According to PBEsol, the (110) face of chalcopyrite GaCuSe₂ (4.0 Å thick film) has a surface formation energy of 0.4 J/m2.
At the PET-OMat-S (machine-learned potential) level, the (10-10) face of Ga₂Ca [P6₃/mmc, No. 194] (11.5 Å thick film) (remark: doubtful: the cells may differ in a second way, such as a distortion that only some of them made, so their differences needn't come from the stated change) shows a surface formation energy of 1.0 J/m2.
At the PBE level, the (10-10) face of Zn₃Si₂GeN₆ [P31m, No. 157] (14.0 Å thick film) shows a surface formation energy of 1.0 J/m2.
According to MACE-MPA-0 (machine-learned potential), the (10-10) face of NbNaS₂ [P6₃/mmc, No. 194] (11.8 Å thick film) has a surface formation energy of 0.9 J/m2.
According to LDA, the (110) face of Al₂NiRu [P4/mmm, No. 123] (8.5 Å thick film) (remark: doubtful: it includes the strain energy of another functional's geometry) has a surface formation energy of 2.3 J/m2.
According to PBE, the (001) face of Al₅Cd [P2/m, No. 10] (21.6 Å thick film) has a surface formation energy of 0.8 J/m2.
At the PBE+rVV10L level, the (10-10) face of cinnabar-type HgTe (15.1 Å thick film) (remark: doubtful: it includes the strain energy of another functional's geometry) shows a surface formation energy of 0.3 J/m2.
At the SCC-DFTB (tight binding) level, the (10-10) surface of hcp Ag [P63/mmc] (7.4 Å film) shows a surface formation energy of 1.1 J/m2. When Ag (Fm-3m) is measured, the mean surface energy is 1.14 J/m² (crystal-vapour).
At the MACE-MPA-0 (machine-learned potential) level, the (010) surface of Hf4ZrN5 [Immm] (9.1 Å film) shows a surface formation energy of 1.4 J/m2.
At the PBE level, the (110) face of Li₂ClF [P4/mmm, No. 123] (7.2 Å thick film) (remark: doubtful: the cells may differ in a second way, such as a distortion that only some of them made, so their differences needn't come from the stated change) shows a surface formation energy of -0.1 J/m2.
According to LAK, the (0001) face of C40 CrSi₂ [P6₂22, No. 180] (4.2 Å thick film) (remark: doubtful: it includes the strain energy of another functional's geometry) has a surface formation energy of 1.6 J/m2.
At the r2SCAN level, the (10-10) face of Fe2P-type Pt₂Ge (11.9 Å thick film) (remark: doubtful: it includes the strain energy of another functional's geometry) shows a surface formation energy of 1.4 J/m2.
According to RPBE, the (110) face of Al₃TaTi₂ [Pmmm, No. 47] (6.9 Å thick film) (remark: doubtful: it includes the strain energy of another functional's geometry) has a surface formation energy of 1.7 J/m2.
According to PBE, the (110) face of AlN [F-43m, No. 216] (9.3 Å thick film) has a surface formation energy of 2.2 J/m2.
According to SevenNet-0 (machine-learned potential), the (11-20) face of Al₃Ni [R-3m, No. 166] (5.6 Å thick film) has a surface formation energy of 1.2 J/m2.
According to PBEsol, the (110) face of CoFe₄ [I4/m, No. 87] (4.4 Å thick film) has a surface formation energy of 3.0 J/m2.
According to rVV10, the (110) face of Ru₂NbTa [P4/mmm, No. 123] (6.4 Å thick film) (remark: doubtful: it includes the strain energy of another functional's geometry) has a surface formation energy of 2.5 J/m2.
According to PBE+D3(BJ), the (11-20) face of AlGaP₂ [P3m1, No. 156] (5.7 Å thick film) (remark: doubtful: it includes the strain energy of another functional's geometry) has a surface formation energy of 1.1 J/m2.
At the PBEsol level, the (11-20) face of AlAg [P-6m2, No. 187] (8.8 Å thick film) shows a surface formation energy of 1.1 J/m2.
At the PBE level, the (001) face of fcc Fe (3.5 Å thick film) (remark: not the ground state) shows a surface formation energy of 2.2 J/m2. As measured, Fe (fcc, Fm-3m) has a mean surface energy of 2.2 J/m².
At the PET-OMat-S (machine-learned potential) level, the (110) face of L10 PdNi (9.6 Å thick film) shows a surface formation energy of 1.8 J/m2.
At the PBEsol level, the (001) face of Ti₂FeS₄ [C2/m, No. 12] (15.0 Å thick film) (remark: doubtful: it includes the strain energy of another functional's geometry) shows a surface formation energy of 1.8 J/m2.
According to SevenNet-0 (machine-learned potential), the (001) surface of Nb4CrN5 [I4/mmm] (11.0 Å film) (remark: not the ground state) has a surface formation energy of 0.8 J/m2.
At the PBE level, the (001) face of FeB [Cmcm, No. 63] (8.9 Å thick film) (remark: doubtful: it includes the strain energy of another functional's geometry) shows a surface formation energy of 3.0 J/m2.
According to PBEsol, the (11-20) face of SnSiC₂ [P3m1, No. 156] (6.7 Å thick film) (remark: doubtful: it includes the strain energy of another functional's geometry) has a surface formation energy of 1.9 J/m2.
According to PBEsol, the (11-20) face of ZnHgCdSe₃ [P3m1, No. 156] (4.3 Å thick film) (remark: doubtful: it includes the strain energy of another functional's geometry) has a surface formation energy of 0.3 J/m2.
At the r2SCAN level, the (110) surface of Li2AuGa [F-43m] (8.7 Å film) shows a surface formation energy of 0.9 J/m2.
At the r2SCAN+rVV10 level, the (101) surface of SrNi2Ge2 [I4/mmm] (11.5 Å film) (remark: doubtful: it includes the strain energy of another functional's geometry) shows a surface formation energy of 1.3 J/m2.
According to EAM (force field), the (100) face of Cu₃Pt [P2/m, No. 10] (4.2 Å thick film) has a surface formation energy of 2.5 J/m2.
According to PBE, the (100) face of BiNaS₂ [Fdd2, No. 43] (8.1 Å thick film) has a surface formation energy of 0.3 J/m2.
At the LDA level, the (110) face of metacinnabar (HgS) (16.6 Å thick film) (remark: doubtful: it includes the strain energy of another functional's geometry) shows a surface formation energy of 0.3 J/m2.
At the LDA level, the (11-20) face of Zn₂Hg₂Se₂TeS [R3m, No. 160] (8.6 Å thick film) (remark: doubtful: it includes the strain energy of another functional's geometry) shows a surface formation energy of 0.2 J/m2.